Calculated properties

tris(N,N'-diisopropylformamidinato)yttrium adsorbed on bare Cu(111), adsorbed as the whole molecule, 0.67 per square nanometre; r²SCAN+rVV10; E_def(surface) 0.00 eV; adsorbate contribution to the deformation energy 0.51 eV; interaction term of the adsorption energy, with adsorbate and surface in their deformed geometries -2.17 eV; nonlocal dispersion component of E_ads -1.40 eV
amorphous Si3N4 surface with 4.3 NH2 nm⁻² and 4.3 NH nm⁻², reaction [C4H8O]* + Ru(chd)(CO)3 → [C4H8O]Ru(chd)(CO)2* + CO (Ru(chd)(CO)3 = tricarbonyl(1,3-cyclohexadiene)ruthenium) at a full inhibitor layer of butanal (bound by butanal → C4H8O*; 0.9 per nm²), supercell area 1.16 nm², p_gas = 10 Pa; transition-state theory on r²SCAN+rVV10 (remark: not checked against measurements; a structure isn't fully relaxed; from a constrained structure, not a true saddle; its edge-sharing tetrahedra may be unusually reactive; one patch of a glass that a learned potential made; the final products' energy is unknown; the slab has a lower form; with estimated vibrations); log10 of the net rate per site in s⁻¹ at 150 °C, ignoring competing reactions -40.9; log10 of the net rate per site in s⁻¹ at 250 °C, ignoring competing reactions -33.3; log10 of the net rate per site in s⁻¹ at 350 °C, ignoring competing reactions -28.1
AlSb (F-43m), slip by 1/6[11-2] on (111), in the glide set, under 3% compressive strain along the plane's normal, counting the work against that constant stress; PBEsol on r²SCAN geometries (remark: not checked against measurements); γus (normal relaxation only) 1203 mJ/m²; γ-surface energy at the full slip vector, atoms relaxed only perpendicular to the slip plane 33.5 mJ/m²
isolated S⁰–I⁰ atom pair, lowest-lying state found, measured from the free-atom dissociation limit; scalar-relativistic LDA (remark: not checked against measurements); potential energy of interaction with the atoms 1.2 Å apart 68.71 eV; potential energy of interaction with the atoms 1.3 Å apart 45.05 eV; potential energy of interaction with the atoms 1.4 Å apart 28.47 eV; potential energy of interaction with the atoms 1.5 Å apart 17.07 eV; potential energy of interaction with the atoms 1.6 Å apart 9.372 eV; potential energy of interaction with the atoms 1.8 Å apart 0.957 eV
amorphous HfO2 surface bearing 6.7 OH groups per nm², reaction O-H* + Hf(NMe2)4 → O-Hf(NMe2)3* + HNMe2 (Hf(NMe2)4 = tetrakis(dimethylamido)hafnium) at a full inhibitor layer of butylamine (bound by BuNH2 + OH* → C4H10N* + H2O; 4.2 per nm²), 1.19 nm² surface unit cell; optB88-vdW//r²SCAN+rVV10 (remark: not checked against measurements; a surface atom is drawn up, over an unknown barrier; an unconfirmed saddle; one patch of a glass that a learned potential made); apparent barrier (transition state vs. separated reactants) 1.38 eV; activation energy from the adsorbed state 2.40 eV; ΔETS, inhibited minus uninhibited surface, each at its best site 3.39 eV
Cl-covered Ag(111) (3.5 Cl atoms per nm² on the terrace), etch step *AgCl + *Cl → AgCl2(g) (the Ag is an adatom, and takes Cl from the terrace), surface unit cell of 1.15 nm²; r²SCAN+rVV10 (remark: not checked against measurements); reaction energy, final state the adsorbed product in its most stable form found -0.33 eV
carbon occupying one sulfur site in a single layer of 2H-WS2 in vacuum with both in-plane lattice constants expanded by 4%; HSE06 (remark: such sites, shapes and spins missed their lab check); net magnetic moment from spin at q = 0 0.0 Bohr magnetons; C–W bond length to the nearest neighbor (q = 0) 2.06 Å; Bader charge of the C atom in charge state 0 -1.01 e; net magnetic moment from spin at q = -1 1 Bohr magnetons; C–W bond length to the nearest neighbor (q = -1) 2.07 Å; Bader charge of the C atom in charge state -1 -1.10 e
InGaZnO4 (amorphous, quench rate = 270 K/ps), O atom (bonded to 1 In and 2 Ga; 3.27 Å from the defect) at an O vacancy (charge 0; the missing O was bonded to 2 In and 2 Zn; nearest metals Zn at 1.5 Å, Zn at 1.9 Å, In at 1.9 Å, In at 2.4 Å and Ga at 3.5 Å); HSE06 on r²SCAN geometries (remark: such values missed their lab check; a learned potential made the glass); ¹⁷O NMR quadrupolar coupling parameter C_Q 4.32 MHz
zinc-blende InP (F-43m), Ru on In's site; DD-RSH-CAM (remark: less sure for a partly filled d or f shell; a charge may not be stable); (−/0) acceptor level above the valence band 1.43 eV; (−/0) acceptor level below the conduction band 0.02 eV
peroxide-type STH defect (q = +2) in a-InGaZnO (In/Ga/Zn = 4/1/1), on atoms within a few Å of an O site at the top of the valence band, originally bonded to Ga at 1.83 Å, Zn at 1.94 Å, Zn at 2.10 Å, In at 2.17 Å; HSE06 (remark: a learned potential made the glass; not checked against measurements, and a related check on crystals missed; one site in one model); (0/2+) transition level below the conduction band 1.31 eV; (0/2+) transition level above the valence band 0.89 eV
fluorinated (-111) surface of monoclinic ZrO2 with 18.0 F atoms per nm², reaction Zr(PMe3)* + 4 F* → Zr vacancy + ZrF4(PMe3)(g) at a top Zr atom (originally bonded to already come out onto the surface, 6.4 Å from its site, and has 6 F), 1.33 nm² cell of a rebuilt version of the surface; rev-vdW-DF2//r²SCAN+rVV10 (remark: not checked against measurements; a state may be metastable; the surface has many rebuilt forms, and lower ones may exist; the surface is metastable, as it has a lower form); energy cost of releasing the etch product from the surface into the gas phase 2.28 eV
amorphous In-Ga-Zn oxide (In:Ga:Zn = 1:1:4), O atom (neighbours Zn at 1.93 Å (which has 4 O), Zn at 1.95 Å (4 O), Zn at 1.99 Å (4 O), Zn at 2.03 Å (3 O); 2.96 Å from the defect) at an O vacancy (charge 0; the missing O was bonded to 1 In, 1 Ga and 1 Zn; nearest metals In at 1.1 Å, Zn at 1.8 Å, Ga at 2.9 Å, Zn at 3.1 Å and Zn at 3.3 Å), 1 eV broadening, energy scale calibrated to ZnO's measured peak; r²SCAN with half a core hole (remark: such values missed their lab check; a learned potential made the glass); oxygen K-edge XAS onset (0.25 Mb cross-section threshold) 531.69 eV; E_centroid (O K-edge XAS, 528–548 eV) 538.73 eV; X-ray energy at which the O K-edge absorption has its only peak 536.9 eV
tetragonal P42/nmc Hf0.5Zr0.5O2 with Ge substituting 6.25% of the cations, εxx = εyy = +2% referred to the polar phase's (001) plane, this phase's own lowest-energy orientation, one SQS realization, Hf15Zr15Ge2O64; PBEsol (remark: not checked against measurements; the tetragonal cell is distorted, and is tetragonal only on average); theoretical band gap Eg (counting any defect levels) 4.09 eV
gaseous IrO2(OH), name: hydroxodioxoiridium; ωB97M-V//ωB97X-D3(BJ); O-centred 2p character of the orbital holding the additional electron in the structurally relaxed anion 53 %; Ir-centred 5d character of the orbital holding the additional electron in the structurally relaxed anion 46 %; rms radius of the anion orbital holding the extra electron after geometry relaxation 1.4 Å
α-RhBi2, DFT-r2SCAN optimised structure, b0 < a0 < c0; PBEsol + Boltzmann transport with a constant mean free path (remark: the same calculation in r2SCAN missed its lab check; so anisotropic that a polycrystal's value can lie far from the mean); direction-averaged ordinary low-field Hall coefficient RH at 295 K (negative for electrons) -8.49 ×10⁻¹⁰ m³/C
the reaction MoO2(acac)2(g) + 1/6 O3(g) → Mo(s) + 7/2 CH3CHO(g) + 3 CO(g), acac: acetylacetonate; r²SCAN+rVV10//rev-vdW-DF2 (remark: this method missed its lab check, putting depositions too far uphill); electronic reaction energy ΔEr 5.94 eV; reaction free energy ΔG(T = 200 °C, pi = 1 bar for each gas) 1.23 eV; reaction free energy ΔG(T = 300 °C, pi = 1 bar for each gas) 0.35 eV; reaction free energy ΔG(T = 400 °C, pi = 1 bar for each gas) -0.53 eV
O on N's site in a stack of monoclinic ZrO2(010) between TiN(001) electrodes, in the electrode's outer plane at interface 1, at a site bonded to 5 Ti, 9.2×10¹³ per cm²; HSE06 (remark: one site in one model; only its sign was checked against measurements); change in the barrier to electrons at the gate electrode (positive when the effective work function goes up) -0.10 eV
wurtzite AlN co-doped with Zn (8.33% of cation sites) and Si (8.33% of cation sites), (0001) film, -1% biaxial strain, Al40Zn4Si4N48 SQS cell, homogeneous polarization switching via the h-BN-like structure; r2SCAN (remark: the same calculation in r2SCAN+rVV10 missed its lab check; real films switch at far lower fields); intrinsic coercive field from the maximum slope of the switching path, forward 42.9 MV/cm; intrinsic coercive field from max. dE/dP along the path, backward switching 43.0 MV/cm
the gas-phase dissociation Hf(MeCp)2Me⁺ → Hf(MeCp)Me⁺ + MeCp; ωB97M-V//ωB97X-D3(BJ) (remark: not checked against measurements); dissociation energy (T = 0 K) 5.24 eV
amorphous SiO2 surface bearing 4.1 OH groups per nm², butyltrihydroxysilane adsorbed, 1.45 nm² surface unit cell; transition-state theory on rev-vdW-DF2//r²SCAN+rVV10 (remark: not checked against measurements; one patch of a glass that a learned potential made; the slab has a lower form); activation energy for molecular desorption from the Arrhenius equation at 250 °C 1.20 eV; lg(k_des/s⁻¹), molecular desorption, T = 150 °C 5.9; lg(k_des/s⁻¹), molecular desorption, T = 250 °C 8.6; lg(k_des/s⁻¹), molecular desorption, T = 350 °C 10.5; lg(k_des/s⁻¹), molecular desorption, T = 450 °C 11.8
Si(100)-2×1 surface saturated with H–Si–Si–OH dimers, all oriented the same way within a row, C atom (in C9H24HfN3; bonded to 3 H and C; one of 3 alike) of the adsorbed product of the step O-H* + Hf(NEtMe)4 → O-Hf(NEtMe)3* + HNEtMe, surface coverage 0.85 nm⁻²; r²SCAN ΔSCF on r²SCAN+rVV10 geometries (remark: its lab check passed, but had no case like this; the product may have lower forms); BE(C 1s) relative to E_vac of the surface prior to adsorption (single-line experimental calibration) 289.36 eV
gaseous GeCl3, name: trichlorogermyl radical; ωB97X-D3(BJ); ZPE correction 0.107 eV
MgCl2(10-14) surface, reaction Mg(Me2amd)* + Cl* + H(Me2amd)(g) → Mg(Me2amd)2* + HCl(g) (Me2amd = N,N'-dimethylacetamidinate) at a top Mg atom (originally bonded to 5 Cl), surface unit cell of 1.56 nm²; r²SCAN+rVV10 (remark: not checked against measurements); ligand-uptake reaction energy 0.49 eV
clean TiN(100) surface, reaction Ru(C6H6)(chd) → Ru(chd)* + C6H6* (and then C6H6 leaves to the gas; Ru(C6H6)(chd) = (benzene)(1,3-cyclohexadiene)ruthenium), 1.16 nm² surface unit cell; rev-vdW-DF2//r²SCAN+rVV10 (remark: r2SCAN+rVV10 missed its lab check on barriers; a higher saddle may lie on the way); apparent barrier (transition state vs. separated reactants) -0.69 eV